Relaxed structures from a DFT study of the reaction Na-O + H2 → Na-H + H-O of one molecule with one Na-O bond in amorphous Na2Si2O5

They can include metastable forms, forms that only their symmetry keeps from distorting, and reference structures, such as a clean host or a free molecule. Many lattices were held, and may come from another functional. Learned potentials proposed many of the starting structures, and made any amorphous part.

A cell of the film with the gas or its products, at a minimum along the reaction's path (2 H, 24 Na, 60 O and 24 Si atoms), relaxed in r2SCAN+rVV10:
110
Lattice="12.013 0.8759 -0.0353 0.8504 10.7735 -0.0115 -0.0292 -0.0181 11.2346" pbc="T T T"
Na 9.433 3.918 -0.009
O 8.934 8.077 0.096
Na 8.181 1.253 0.29
O 0.989 2.937 0.253
O 3.167 8.303 0.32
O 11.338 6.869 0.486
Na 2.962 1.502 0.599
Na 4.397 6.217 0.647
O 7.534 10.281 0.556
Na 7.631 5.753 0.796
O 5.022 10.125 0.762
O 7.313 3.329 0.932
Na 1.311 7.084 1.238
Si 8.307 9.029 1.223
Si 3.996 9.136 1.464
Si 0.907 3.078 1.827
O 9.571 5.481 1.899
O 4.915 3.949 1.981
Si 10.956 6.217 1.995
O 2.83 5.597 2.058
O 7.415 7.991 2.11
O 9.453 9.813 2.058
Si 6.406 3.202 2.256
O 4.821 8.026 2.325
O 5.989 1.573 2.44
O 11.993 2.708 2.367
O 12.23 5.296 2.389
O 2.949 9.986 2.364
O 2.43 2.97 2.492
Si 3.47 4.315 2.765
O 9.964 1.071 2.911
O 11.03 7.526 2.964
O 0.918 8.448 3.076
Si 6.201 8.276 3.211
O 6.33 9.887 3.408
Si 9.84 10.638 3.387
Si 11.25 1.886 3.52
O 7.091 3.736 3.598
Si 6.052 0.587 3.703
Si 2.075 9.496 3.672
Na 8.739 5.258 3.982
Si 11.787 8.529 3.981
O 8.505 11.213 4.133
O 1.18 10.778 4.211
O 3.683 4.418 4.356
O 10.63 9.668 4.414
Na 2.617 6.506 4.545
O 6.268 7.388 4.512
Na 2.743 2.187 4.689
O 10.578 2.819 4.671
Na 5.819 5.082 4.824
O 2.991 8.889 4.792
O 5.129 1.15 4.885
Na 8.198 2.523 5.271
O 10.582 5.435 5.276
O 12.491 7.98 5.254
Si 11.218 4.043 5.589
O 0.854 2.913 5.68
Na 4.633 8.162 6.24
Si 5.042 1.592 6.46
O 6.22 2.721 6.545
Na 7.396 7.282 6.533
Na 1.591 8.707 6.498
O 7.546 4.969 6.618
H 9.985 6.949 6.657
O 3.602 2.107 6.796
Na 3.345 4.333 6.817
Na 12.419 6.489 6.792
Na 9.956 9.891 6.776
O 2.894 6.687 6.901
O 8.911 1.415 7.16
O 11.102 3.676 7.214
H 9.835 7.361 7.277
Si 0.817 2.651 7.399
O 6.288 11.077 7.357
Si 6.744 3.925 7.505
Na 11.06 1.251 7.557
O 8.069 9.114 7.742
O 11.941 9.823 7.878
O 1.035 1.205 7.988
Na 9.422 4.904 8.013
O 5.671 7.111 8.015
O 1.438 3.947 8.061
O 5.394 4.476 8.267
Si 2.703 6.939 8.445
Si 7.297 10.326 8.401
Na 3.127 0.854 8.712
Si 8.515 1.792 8.658
O 7.671 3.261 8.688
O 1.117 6.704 8.9
O 2.943 8.522 8.891
Si 5.264 5.966 9.028
Si 12.115 8.892 9.131
O 7.396 0.665 9.185
O 3.612 5.982 9.419
Na 7.407 7.654 9.469
O 10.726 8.2 9.562
O 6.283 9.778 9.611
O 9.643 1.969 9.796
O 9.406 5.894 9.999
Na 1.435 4.615 10.131
Na 12.059 2.106 10.168
Si 2.427 9.189 10.315
Na 5.903 3.369 10.407
O 6.046 5.909 10.423
O 0.834 8.747 10.461
O 2.729 10.71 10.482
Si 10.107 7.156 10.632
O 4.9 1.405 10.656
Si 6.121 10.687 10.973

A cell of the film after the reaction (2 H, 24 Na, 60 O and 24 Si atoms), relaxed in r2SCAN+rVV10:
110
Lattice="12.013 0.8759 -0.0353 0.8504 10.7735 -0.0115 -0.0292 -0.0181 11.2346" pbc="T T T"
Na 7.988 1.225 0.041
O 12.231 4.137 0.136
O 8.968 7.802 0.065
O 3.254 8.416 0.214
Na 4.532 6.351 0.403
O 7.653 10.089 0.436
Na 9.654 3.564 0.569
Na 3.321 1.463 0.754
Na 7.67 5.642 0.818
O 5.143 10.095 0.792
O 7.329 3.225 0.928
O 11.429 7.086 0.912
O 2.723 5.372 1.153
Na 1.422 7.224 1.166
Si 8.363 8.844 1.173
Si 4.056 9.129 1.444
O 4.803 3.783 1.637
Si 0.641 3.141 1.708
O 9.581 5.494 2.004
O 7.387 7.857 2.017
O 2.254 2.947 2.063
Si 6.277 3.112 2.145
O 9.479 9.6 2.08
O 11.845 2.691 2.248
Si 3.314 4.321 2.205
Si 10.935 6.245 2.31
O 4.806 7.941 2.271
O 2.96 9.915 2.339
O 5.83 1.495 2.407
O 12.207 5.27 2.618
O 9.925 1.015 2.812
Si 6.209 8.169 3.146
O 0.944 8.342 3.18
O 10.919 7.491 3.332
Si 9.821 10.575 3.333
Si 11.195 1.843 3.449
O 6.339 9.776 3.351
O 6.833 3.736 3.503
Si 5.997 0.5 3.662
Si 2.093 9.466 3.674
O 3.434 4.68 3.759
O 8.468 11.193 3.995
Na 8.414 5.352 4.056
O 1.171 10.768 4.105
Si 11.773 8.563 4.169
O 6.303 7.263 4.425
Na 2.553 2.635 4.506
O 10.651 9.77 4.466
O 10.568 2.754 4.638
Na 5.538 5.07 4.691
Na 2.497 6.503 4.771
O 3.024 8.928 4.813
O 5.101 0.989 4.894
O 10.406 5.413 5.071
Na 8.144 2.526 5.157
Si 11.09 4.089 5.504
O 12.454 8.077 5.481
O 0.734 3.054 5.682
Na 4.833 8.246 6.197
Si 4.9 1.703 6.348
O 6.176 2.708 6.423
O 7.524 4.92 6.396
Na 7.637 7.25 6.409
O 3.507 2.408 6.506
Na 1.678 8.78 6.567
O 3.02 6.826 6.946
Na 9.893 9.788 6.889
Na 11.69 6.66 6.995
O 8.921 1.421 7.054
O 10.942 3.787 7.148
Na 11.062 1.256 7.206
Na 3.224 4.482 7.209
Si 6.739 3.93 7.339
O 7.735 9.399 7.314
Si 0.642 2.806 7.392
O 5.056 0.58 7.523
H 9.493 7.145 7.795
O 0.916 1.341 7.934
O 5.871 7.146 7.901
O 11.941 9.873 7.907
O 5.423 4.524 8.149
Na 9.324 5.001 8.118
O 1.228 4.071 8.151
Si 7.093 10.486 8.245
Si 8.503 1.812 8.539
O 7.668 3.292 8.536
Si 2.847 7.123 8.48
Na 3.02 1.009 8.559
O 3.084 8.735 8.843
Si 5.447 6.024 8.917
O 7.328 0.706 9.009
O 1.299 6.91 9.06
Na 7.654 7.843 9.145
Si 12.25 9.074 9.219
O 3.81 6.145 9.38
O 6.274 9.779 9.53
O 9.554 1.96 9.752
O 10.966 8.384 9.921
Na 11.947 2.063 10.04
O 10.315 5.713 10.22
Na 6.005 3.4 10.319
Na 1.627 4.73 10.274
O 6.273 5.892 10.286
Si 2.588 9.422 10.266
O 0.973 9.117 10.415
O 2.085 0.162 10.48
H 11.04 5.121 10.601
O 5.17 1.373 10.746
Si 10.422 7.219 10.87
Si 6.223 10.608 10.941

A cell of the film after the gas was taken out (24 Na, 60 O and 24 Si atoms), relaxed in r2SCAN+rVV10:
108
Lattice="12.013 0.8759 -0.0353 0.8504 10.7735 -0.0115 -0.0292 -0.0181 11.2346" pbc="T T T"
O 8.945 8.057 0.109
Na 8.173 1.252 0.286
O 0.989 2.928 0.258
O 3.155 8.304 0.327
O 11.347 6.846 0.459
O 7.538 10.267 0.527
Na 2.958 1.494 0.594
Na 4.38 6.215 0.638
O 5.028 10.114 0.748
Na 7.612 5.762 0.833
O 7.306 3.339 0.92
Si 8.315 9.029 1.218
Na 1.316 7.088 1.255
Si 3.994 9.14 1.461
Si 0.907 3.071 1.831
O 9.568 5.489 1.9
O 4.913 3.943 1.986
Si 10.959 6.214 1.975
O 9.453 9.833 2.049
O 2.829 5.597 2.075
O 7.418 8.008 2.12
Si 6.409 3.202 2.25
O 4.819 8.029 2.321
O 6.009 1.567 2.421
O 11.994 2.702 2.371
O 12.222 5.287 2.393
O 2.958 10 2.368
O 2.427 2.967 2.5
Si 3.469 4.31 2.774
O 9.958 1.083 2.946
O 11.048 7.53 2.937
O 0.913 8.47 3.074
Si 6.194 8.288 3.211
O 6.307 9.9 3.41
Si 9.835 10.639 3.392
Si 11.249 1.903 3.537
O 7.099 3.733 3.591
Si 6.048 0.594 3.696
Si 2.074 9.513 3.672
Na 8.771 5.232 4.007
Si 11.789 8.53 3.971
O 8.495 11.203 4.139
O 0.332 0.021 4.238
O 3.687 4.411 4.365
O 10.62 9.654 4.409
Na 2.628 6.508 4.545
O 6.256 7.399 4.512
Na 2.728 2.186 4.705
O 10.577 2.87 4.664
Na 5.825 5.088 4.812
O 2.992 8.895 4.786
O 5.127 1.188 4.865
O 12.496 7.974 5.239
Na 8.2 2.517 5.271
O 10.526 5.447 5.454
Si 11.202 4.048 5.649
O 0.842 2.943 5.703
Na 4.63 8.172 6.244
Si 5.05 1.591 6.452
Na 7.386 7.277 6.51
Na 1.604 8.711 6.492
O 6.237 2.706 6.565
O 7.535 4.971 6.602
O 3.615 2.11 6.804
Na 3.346 4.334 6.846
Na 12.421 6.486 6.788
Na 9.969 9.888 6.787
O 2.886 6.686 6.908
O 8.929 1.411 7.149
O 11.111 3.608 7.257
O 6.292 11.044 7.308
Si 0.829 2.63 7.418
Si 6.758 3.925 7.509
Na 11.07 1.24 7.609
O 8.081 9.097 7.73
Na 9.456 4.985 7.908
O 11.957 9.813 7.868
O 1.072 1.176 7.976
O 5.676 7.108 8.01
O 1.433 3.93 8.089
O 5.412 4.473 8.281
Si 7.3 10.314 8.371
Si 2.703 6.935 8.453
Si 8.521 1.788 8.644
Na 3.152 0.844 8.714
O 7.704 3.272 8.684
O 1.118 6.699 8.916
O 2.943 8.518 8.897
Si 5.273 5.969 9.031
O 7.384 0.669 9.149
Si 12.119 8.893 9.13
O 3.622 5.979 9.42
Na 7.409 7.652 9.467
O 10.723 8.214 9.556
O 6.28 9.777 9.584
O 9.643 1.933 9.794
O 9.418 5.902 9.949
Na 1.319 4.627 10.143
Na 12.054 2.102 10.178
Si 2.425 9.19 10.317
Na 5.878 3.372 10.409
O 6.052 5.925 10.429
O 0.83 8.757 10.459
O 2.732 10.709 10.484
O 4.899 1.397 10.645
Si 10.11 7.153 10.613
Si 6.122 10.678 10.953
Na 9.347 3.905 11.147

A cell of the film with the gas or its products, at a minimum along the reaction's path (2 H, 24 Na, 60 O and 24 Si atoms), relaxed in r2SCAN+rVV10:
110
Lattice="12.013 0.8759 -0.0353 0.8504 10.7735 -0.0115 -0.0292 -0.0181 11.2346" pbc="T T T"
O 0.707 2.827 0.145
Na 7.832 1.448 0.218
Na 3.012 1.781 0.243
O 9.047 8.053 0.151
O 3.537 4.228 0.375
O 11.448 6.832 0.363
O 3.082 8.434 0.359
O 7.608 10.205 0.541
Na 4.319 6.4 0.571
O 5.068 10.135 0.745
Na 7.62 5.802 0.844
O 7.183 3.506 1.025
Si 8.342 8.968 1.263
Na 1.411 7.052 1.36
Si 3.961 9.279 1.478
Si 0.784 2.925 1.711
O 9.588 5.622 1.863
Si 11.025 6.241 1.87
Si 3.455 4.142 1.973
O 7.339 7.964 2.086
O 9.438 9.671 2.222
O 11.875 2.624 2.35
O 2.321 2.925 2.329
O 12.197 5.202 2.309
Si 6.5 3.148 2.435
O 4.716 8.118 2.352
O 2.975 10.175 2.393
O 6.36 1.461 2.517
O 4.93 3.707 2.585
O 2.975 5.529 2.658
O 11.328 7.555 2.792
O 9.923 0.994 3.101
O 1.096 8.546 3.145
Si 6.139 8.277 3.2
O 6.348 9.864 3.485
Si 9.893 10.482 3.53
Si 11.194 1.895 3.59
O 7.296 3.653 3.724
Si 2.168 9.698 3.743
Si 6.182 0.514 3.807
Na 8.919 5.128 3.929
Si 12.009 8.475 3.934
Na 1.41 4.717 4.206
O 0.295 0.079 4.343
Na 3.309 6.935 4.434
O 8.578 10.97 4.369
O 6.113 7.333 4.47
O 10.8 9.502 4.476
O 10.548 2.937 4.671
Na 5.983 5.013 4.832
O 5.292 1.227 4.917
H 3.648 4.352 4.918
O 3.118 9.141 4.865
O 0.768 6.824 5.091
H 3.594 3.695 5.301
Na 8.227 2.421 5.366
O 10.564 5.527 5.433
O 0.83 3.077 5.679
Si 11.186 4.104 5.66
Na 7.397 7.276 6.447
Na 1.629 8.553 6.362
Si 5.049 1.655 6.469
Na 4.764 8.548 6.458
O 7.552 4.994 6.643
O 6.282 2.71 6.7
O 3.658 2.275 6.822
Na 9.92 9.909 6.798
Na 12.378 6.585 6.915
O 3.022 6.798 6.882
Na 11.223 1.178 7.177
O 9.062 1.392 7.178
O 11.115 3.636 7.244
O 6.151 11.06 7.341
Si 0.852 2.684 7.378
Na 3.469 4.359 7.491
Si 6.844 3.944 7.604
O 8.012 9.151 7.644
O 11.986 9.756 7.695
O 1.09 1.211 7.881
Na 9.484 5.011 7.901
O 5.778 7.171 7.993
O 1.399 3.975 8.117
Si 7.256 10.357 8.34
Si 2.81 7.056 8.425
Na 3.131 0.708 8.513
O 5.563 4.536 8.451
Si 8.608 1.767 8.661
O 7.88 3.301 8.692
O 1.229 6.812 8.896
O 3.066 8.629 8.891
Si 12.175 8.971 9.048
O 7.377 0.701 9.054
Si 5.384 6.09 9.073
O 3.714 6.073 9.359
Na 7.524 7.737 9.456
O 10.792 8.294 9.532
O 6.298 9.804 9.594
O 9.623 1.857 9.898
O 9.462 5.984 9.869
Na 11.959 1.978 10.051
Na 1.649 4.505 10.236
O 0.855 8.965 10.303
Si 2.469 9.313 10.278
O 2.831 10.819 10.425
O 6.096 6.173 10.497
Si 10.186 7.197 10.563
Na 5.537 3.591 10.674
O 5.141 1.427 10.758
Na 9.408 3.929 11.012
Si 6.2 10.67 10.989

A cell of the film with the gas or its products, at a minimum along the reaction's path (2 H, 24 Na, 60 O and 24 Si atoms), relaxed in r2SCAN+rVV10:
110
Lattice="12.013 0.8759 -0.0353 0.8504 10.7735 -0.0115 -0.0292 -0.0181 11.2346" pbc="T T T"
O 8.927 7.969 0.008
O 0.411 2.989 0.076
Na 8.449 1.423 0.194
O 11.261 6.665 0.403
O 3.162 8.501 0.353
Na 4.556 6.398 0.521
O 7.787 10.341 0.523
Na 7.769 5.421 0.813
O 5.284 10.004 0.827
O 7.222 3.157 0.955
Na 3.466 1.465 1.055
O 2.764 5.332 1.169
Na 1.356 7.112 1.169
Si 8.375 8.963 1.153
Si 4.081 9.214 1.516
Si 0.635 2.973 1.638
O 4.761 3.647 1.871
O 7.288 8.034 1.908
Si 10.905 6.275 1.989
O 9.557 9.543 2.108
O 2.204 2.985 2.152
Si 6.282 2.998 2.237
O 9.399 5.951 2.209
O 11.899 2.535 2.253
Si 3.282 4.301 2.29
O 11.977 5.113 2.409
O 4.721 7.978 2.373
O 5.902 1.358 2.498
O 3.166 10.166 2.463
O 11.55 7.586 2.736
O 9.952 0.969 2.994
Si 6.202 8.139 3.135
O 1.254 8.531 3.174
Si 9.91 10.449 3.394
Si 11.229 1.853 3.535
O 6.915 3.591 3.58
O 6.305 9.697 3.59
O 3.344 4.885 3.787
Si 2.286 9.705 3.789
Si 6.913 11.175 3.772
Si 12.089 8.525 3.925
H 2.689 1.545 4.048
Na 8.418 5.367 4.128
O 8.545 10.975 4.119
O 0.341 0.058 4.292
Na 1.162 4.752 4.342
O 6.364 7.06 4.266
O 10.829 9.533 4.393
O 10.597 2.868 4.647
Na 5.532 4.911 4.626
H 2.671 1.606 4.79
Na 3.224 6.914 4.753
O 5.281 1.025 5.015
O 3.17 9.178 4.983
Na 8.155 2.409 5.13
O 0.726 6.9 5.176
O 10.467 5.457 5.38
Si 11.123 4.058 5.672
O 0.771 3.086 5.806
Na 7.162 7.356 6.341
O 7.449 5.028 6.432
Na 1.601 8.631 6.421
Si 5.034 1.627 6.497
O 6.311 2.651 6.604
Na 9.967 9.907 6.687
O 3.682 2.32 6.856
Na 4.653 9.042 6.94
O 9.023 1.402 6.985
O 2.828 6.794 7.073
Na 12.396 6.816 7.125
Na 3.294 4.429 7.229
O 11.001 3.694 7.306
Si 6.818 3.957 7.417
Na 11.162 1.21 7.545
Si 0.74 2.779 7.502
Na 9.404 5.387 7.455
O 6.101 11.09 7.479
O 8.031 9.205 7.562
O 11.967 9.668 7.784
O 5.72 7.192 8.01
O 1.054 1.345 8.087
O 1.274 4.087 8.237
O 5.505 4.515 8.255
Si 7.316 10.387 8.346
Si 8.627 1.835 8.469
O 7.888 3.369 8.524
Si 2.841 7.104 8.617
Na 3.234 1.308 8.89
O 3.226 8.697 8.945
O 7.436 0.779 8.998
Si 5.414 6.008 9.015
Si 12.28 9.179 9.249
O 1.313 6.983 9.292
Na 7.576 7.676 9.347
O 9.828 6.357 9.369
O 3.779 6.066 9.465
O 9.796 1.911 9.575
O 6.48 9.748 9.641
Na 10.535 4.158 9.87
O 10.992 8.722 10.087
O 1.049 9.398 10.23
Na 0.125 1 10.263
Na 6.044 3.313 10.324
Si 2.696 9.485 10.308
Na 1.625 4.673 10.409
O 6.261 5.922 10.368
Si 10.252 7.347 10.524
O 2.292 0.179 10.589
O 5.051 1.369 10.691
Si 6.314 10.665 10.999

A cell of the film with the gas or its products, at a minimum along the reaction's path (2 H, 24 Na, 60 O and 24 Si atoms), relaxed in r2SCAN+rVV10:
110
Lattice="12.013 0.8759 -0.0353 0.8504 10.7735 -0.0115 -0.0292 -0.0181 11.2346" pbc="T T T"
Na 7.791 1.42 0.205
Na 2.996 1.817 0.16
O 0.669 2.879 0.17
O 9.06 7.996 0.156
O 3.586 4.16 0.273
O 11.446 6.755 0.366
O 2.994 8.44 0.439
O 7.578 10.106 0.495
Na 4.306 6.408 0.568
O 4.997 10.13 0.679
Na 7.66 5.817 0.827
O 7.258 3.515 0.997
Si 8.365 8.925 1.26
Na 1.416 6.962 1.375
Si 3.951 9.272 1.499
Si 0.809 2.935 1.733
Si 3.506 4.134 1.872
O 9.601 5.573 1.916
Si 11.036 6.197 1.895
O 7.397 7.921 2.119
O 9.46 9.691 2.172
O 2.368 2.938 2.29
O 4.768 8.12 2.319
O 11.955 2.607 2.396
Si 6.551 3.161 2.395
O 12.225 5.194 2.376
O 6.454 1.463 2.479
O 4.974 3.696 2.498
O 3.016 5.555 2.47
O 3.016 10.177 2.452
O 11.316 7.549 2.767
O 9.993 0.973 3.084
O 1.113 8.515 3.131
Si 6.171 8.275 3.189
O 6.401 9.873 3.407
Si 9.959 10.461 3.495
Si 11.251 1.87 3.618
Si 6.278 0.493 3.747
O 7.302 3.676 3.707
Si 2.186 9.644 3.761
Si 12.034 8.43 3.913
Na 8.851 5.232 4.022
Na 1.674 4.568 4.17
O 8.649 10.949 4.34
O 0.325 0.027 4.382
Na 3.253 6.771 4.484
O 6.13 7.37 4.483
O 10.834 9.47 4.457
O 10.588 2.897 4.703
Na 5.83 4.979 4.74
O 5.418 1.179 4.895
O 3.12 9.044 4.871
O 0.79 6.761 5.058
H 3.689 4.499 5.2
Na 8.255 2.467 5.34
O 10.508 5.472 5.553
O 0.845 3.091 5.67
H 3.598 3.274 5.691
Si 11.202 4.074 5.699
Si 5.074 1.753 6.349
Na 4.75 8.371 6.327
Na 1.555 8.564 6.349
O 3.629 2.459 6.364
Na 7.383 7.331 6.439
O 7.553 5.081 6.617
O 6.236 2.832 6.652
Na 9.871 9.953 6.784
Na 0.486 5.654 6.928
O 2.974 6.925 6.967
O 9.051 1.429 7.17
Na 11.229 1.175 7.258
Si 0.937 2.647 7.348
O 11.201 3.574 7.287
O 5.105 0.541 7.434
Na 3.486 4.586 7.392
O 7.837 9.339 7.504
Si 6.832 4.049 7.574
O 11.942 9.739 7.749
O 1.237 1.155 7.762
Na 9.523 5.011 7.884
O 5.784 7.246 8.014
O 1.512 3.909 8.113
Si 7.129 10.508 8.298
O 5.558 4.617 8.45
Si 2.779 7.145 8.51
Na 3.036 0.246 8.575
Si 8.568 1.825 8.638
O 7.856 3.356 8.638
O 7.301 0.792 9.015
O 1.212 6.799 8.964
O 2.97 8.711 9.013
Si 5.391 6.167 9.098
Si 12.11 8.918 9.087
O 3.727 6.169 9.406
Na 7.504 7.88 9.449
O 10.734 8.17 9.487
O 6.2 9.909 9.545
O 9.567 1.884 9.889
O 9.432 5.875 9.92
Na 11.876 2.089 10.074
Na 1.665 4.504 10.221
O 0.718 8.894 10.395
Si 2.308 9.323 10.41
O 6.118 6.25 10.512
O 2.624 10.843 10.54
Na 5.607 3.604 10.643
Si 10.172 7.096 10.575
O 5.207 1.451 10.873
Si 6.182 10.677 11.008
Na 9.379 3.89 11.14

A cell of the film after the reaction (2 H, 24 Na, 60 O and 24 Si atoms), relaxed in r2SCAN+rVV10:
110
Lattice="12.013 0.8759 -0.0353 0.8504 10.7735 -0.0115 -0.0292 -0.0181 11.2346" pbc="T T T"
Na 2.962 1.823 0.13
Na 7.752 1.429 0.246
O 0.652 2.924 0.166
O 3.589 4.092 0.213
O 9.044 8.026 0.151
O 11.406 6.742 0.358
O 2.989 8.459 0.448
Na 4.272 6.407 0.482
O 7.574 10.166 0.514
O 5 10.087 0.619
Na 7.573 5.848 0.886
O 7.208 3.522 0.978
Si 8.356 8.963 1.249
Na 1.336 7.033 1.286
Si 3.964 9.274 1.499
Si 0.785 2.994 1.73
Si 3.478 4.164 1.806
O 9.548 5.628 1.923
Si 10.994 6.226 1.9
O 7.38 7.961 2.096
O 9.441 9.738 2.164
O 11.914 2.607 2.3
O 2.339 2.986 2.289
O 2.944 5.607 2.3
O 4.76 8.131 2.348
Si 6.498 3.194 2.383
O 12.163 5.209 2.415
O 3.027 10.218 2.413
O 6.351 1.5 2.45
O 4.943 3.78 2.474
O 11.291 7.604 2.73
O 9.967 1.022 3.056
O 1.086 8.585 3.083
Si 6.182 8.302 3.195
O 6.38 9.904 3.402
Si 9.919 10.521 3.486
Si 11.233 1.915 3.577
Si 6.215 0.546 3.736
O 7.275 3.67 3.693
Si 2.176 9.698 3.721
Si 12.009 8.496 3.873
Na 8.806 5.24 4.006
Na 1.79 4.617 4.148
O 0.332 0.099 4.324
Na 3.281 6.855 4.26
O 8.605 11.032 4.314
O 10.807 9.532 4.433
O 6.189 7.39 4.481
O 10.582 2.978 4.629
Na 5.828 4.99 4.752
O 3.11 9.088 4.824
O 5.323 1.226 4.872
O 0.761 6.836 5.02
H 3.767 4.925 5.124
Na 8.264 2.508 5.372
O 0.804 3.253 5.607
O 10.385 5.485 5.615
Si 11.163 4.127 5.663
Na 4.718 8.246 6.27
Na 1.547 8.66 6.324
Si 5.122 1.577 6.426
Na 7.444 7.226 6.433
O 7.555 4.938 6.641
O 6.253 2.676 6.744
O 3.69 2.195 6.758
Na 10.009 9.96 6.787
H 2.806 1.671 6.904
Na 0.595 5.75 6.89
O 2.872 6.978 6.982
O 9.131 1.452 7.221
O 11.236 3.543 7.242
Na 3.516 4.519 7.162
Si 0.928 2.749 7.257
O 6.157 10.996 7.3
O 1.495 1.267 7.434
Si 6.811 3.942 7.619
O 8.077 9.127 7.607
Na 11.319 1.278 7.82
O 12.02 9.779 7.821
Na 9.528 4.993 7.862
O 5.79 7.166 7.958
O 1.515 3.97 8.06
Si 7.28 10.299 8.301
O 5.517 4.547 8.43
Si 2.756 7.15 8.531
Na 3.149 0.248 8.669
Si 8.577 1.768 8.682
O 7.814 3.28 8.742
O 7.367 0.668 9.017
O 2.97 8.72 9.046
Si 5.375 6.108 9.056
O 1.214 6.802 9.068
Si 12.122 8.927 9.143
O 3.724 6.166 9.389
Na 7.572 7.673 9.405
O 10.731 8.21 9.512
O 6.298 9.753 9.537
O 9.576 1.831 9.944
O 9.389 5.936 9.867
Na 1.685 4.489 10.177
Si 2.301 9.335 10.423
O 6.113 6.179 10.468
O 0.705 8.911 10.469
O 2.539 10.877 10.506
Na 5.58 3.541 10.585
Si 10.149 7.121 10.568
O 5.122 1.371 10.686
Si 6.188 10.619 10.937
Na 11.609 1.799 10.973
Na 9.204 3.954 10.994

A cell of the film after the gas was taken out (24 Na, 60 O and 24 Si atoms), relaxed in r2SCAN+rVV10:
108
Lattice="12.013 0.8759 -0.0353 0.8504 10.7735 -0.0115 -0.0292 -0.0181 11.2346" pbc="T T T"
Na 7.813 1.44 0.209
O 0.746 2.806 0.164
O 9.059 8.048 0.152
Na 3.021 1.769 0.285
O 3.082 8.437 0.349
O 3.56 4.242 0.436
O 11.457 6.822 0.353
O 7.6 10.186 0.52
Na 4.336 6.399 0.583
O 5.059 10.148 0.746
Na 7.633 5.802 0.832
O 7.182 3.505 1.022
Si 8.343 8.963 1.257
Na 1.404 7.071 1.351
Si 3.957 9.28 1.472
Si 0.806 2.922 1.729
O 9.607 5.605 1.86
Si 11.04 6.234 1.864
Si 3.485 4.127 2.034
O 7.34 7.951 2.072
O 9.427 9.677 2.219
O 12.229 5.214 2.305
O 4.717 8.117 2.339
O 11.875 2.638 2.37
O 2.337 2.913 2.363
Si 6.528 3.127 2.439
O 2.971 10.169 2.396
O 6.396 1.438 2.509
O 4.956 3.671 2.643
O 3.029 5.498 2.762
O 11.336 7.554 2.783
O 9.927 0.992 3.109
Si 6.142 8.264 3.187
O 1.104 8.536 3.158
O 6.362 9.847 3.478
Si 9.895 10.477 3.532
Si 11.195 1.895 3.603
O 7.341 3.63 3.716
Si 6.194 0.499 3.804
Si 2.17 9.694 3.751
Na 8.911 5.154 3.937
Si 12.011 8.464 3.939
Na 1.441 4.706 4.219
O 0.296 0.074 4.349
O 6.109 7.307 4.446
O 8.584 10.957 4.38
Na 3.355 6.95 4.47
O 10.802 9.493 4.472
O 10.551 2.928 4.693
Na 5.957 4.975 4.764
O 5.288 1.214 4.896
O 3.122 9.147 4.877
O 0.758 6.811 5.102
Na 8.245 2.418 5.368
O 10.537 5.525 5.452
O 0.821 3.101 5.688
Si 11.176 4.109 5.675
Si 5.018 1.685 6.43
Na 7.363 7.278 6.438
Na 1.628 8.543 6.364
Na 4.765 8.622 6.516
O 7.53 5.009 6.619
O 6.268 2.723 6.665
O 3.633 2.323 6.763
Na 9.909 9.902 6.796
Na 12.373 6.567 6.928
O 3.02 6.771 6.885
Na 11.225 1.173 7.152
O 9.065 1.387 7.18
O 11.117 3.641 7.259
O 6.106 11.1 7.335
Si 0.855 2.686 7.38
Na 3.45 4.382 7.429
Si 6.827 3.954 7.576
O 7.966 9.18 7.615
O 11.981 9.754 7.691
O 1.091 1.206 7.864
Na 9.465 5.013 7.894
O 5.76 7.182 8.001
O 1.406 3.965 8.137
Si 7.22 10.388 8.32
O 5.547 4.54 8.433
Si 2.806 7.044 8.427
Na 3.134 0.774 8.518
Si 8.594 1.777 8.653
O 7.869 3.31 8.659
O 1.224 6.808 8.893
O 3.061 8.621 8.878
O 7.35 0.721 9.037
Si 12.172 8.969 9.043
Si 5.377 6.088 9.072
O 3.707 6.068 9.372
Na 7.513 7.76 9.447
O 10.79 8.283 9.521
O 6.269 9.827 9.577
O 9.596 1.869 9.901
O 9.457 5.975 9.872
Na 11.955 1.988 10.035
Na 1.691 4.487 10.25
O 0.855 8.963 10.296
Si 2.47 9.314 10.264
O 2.834 10.821 10.41
O 6.1 6.163 10.49
Si 10.189 7.188 10.559
Na 5.543 3.598 10.669
O 5.146 1.438 10.776
Na 9.404 3.926 11.044
Si 6.191 10.675 10.985
